| compound | symmetry | system | functional | remark | result |
|---|---|---|---|---|---|
| CaSi2Zn2 | I4/mmm | aluminum dopant on a silicon site (Al_Si), 1 of 10 replaced | r²SCAN+SOC | - | electronic DOS in a window of about ±0.4 eV centered on the Fermi energy 0.174 states/eV per atom |
| Mg2SSe4Zn3 | Imm2 | copper dopant on a magnesium site (Cu_Mg) (next to 4 Se), 1 of 10 replaced | GGA-PBEsol | - | energy of substitution 2.8 eV |
| CS3Sc4 | I4/mmm | - | SevenNet-l3i5 (machine-learned potential) | - | modulus of rigidity (Hill average) 62.92 GPa; polycrystalline Young's modulus (Hill) 156.7 GPa; elastic constant C11 240.3 GPa; elastic constant C12 49.26 GPa; elastic constant C13 43.92 GPa; elastic constant C33 178.4 GPa |
| ScRu2RhGa4 | R-3m | Si substituting for Ga (next to 6 Ga, 3 Rh, 4 Ru and 1 Sc), 1 in 16 | r²SCAN | - | unit-cell edge length a 4.251 Å; c lattice constant 22.34 Å; average distance from the dopant site to its 14 nearest neighbors 2.778 Å; relative variation of the volume per atom 0.640 % |
| Al3As7Ga4 | Imm2 | neutral vacancy on the gallium sublattice (V_Ga) (site 2 of 4), supercell size: 28 atoms, reference: pure elements | HSE06 | doubtful: it includes the strain energy of another functional's geometry | E_form 4.4 eV |
| AgCa2In (001) | Pmma | film thickness 10.5 Å | MS1 | doubtful | electronic DOS in a window of about ±0.2 eV centered on the Fermi energy 0.722 states/eV per atom |
| GaIrSrZn | R3m | neutral vacancy on the iridium sublattice (V_Ir), periodic cell with 32 atoms | r²SCAN | - | electronic DOS in a window of about ±0.4 eV centered on the Fermi energy 0.447 states/eV per atom |
| Al12Nb2TiW | Cmm2 | neutral carbon interstitial (C_i), supercell size: 48 atoms, reference: pure elements | optB88-vdW | doubtful: it includes the strain energy of another functional's geometry | E_form 1.3 eV |
| MgCd5S2Se4 | R3 | Ga substituting for Cd (next to 1 S and 3 Se), 1 in 10 | r²SCAN+D3(BJ)-ATM | - | energy of substitution 1.3 eV |
| CaSn2 | - | (10-10)-oriented film, around 12 angstroms thick, outermost tin swapped out for germanium | TASK | doubtful | work function φ 4.1 eV |
| LaScZn2 (110) | P4/mmm | film thickness 9.7 Å | AM05 | doubtful: it includes the strain energy of another functional's geometry | γ_surf 1.3 J m⁻² |
| PtCuAl4 | C2/m | - | GGA-PBEsol | - | electronic DOS in a window of about ±0.4 eV centered on the Fermi energy 0.342 states/eV per atom |
| arsenopyrite-type AsFeSe (010) | - | film thickness 8.7 Å | r²SCAN | - | work function φ 4.7 eV |
| Mg6La2Ge3 | P-62m | (10-10) surface, 7.1 Å film | r²SCAN | - | work function φ 3.7 eV |
| Ga2HgSe3Te | P1 | indium dopant on a mercury site (In_Hg), 1 of 5 replaced | r²SCAN+D3(BJ)-ATM | - | calculated largest gap near EF 1.127 eV; calculated energy of the lowest unoccupied state relative to the highest occupied state 0.000 eV |
| wurtsalt ZnZrN2 | P3m1 | (11-20) surface, 6.5 Å film | GGA-PBEsol | - | γ_surf 1.5 J m⁻² |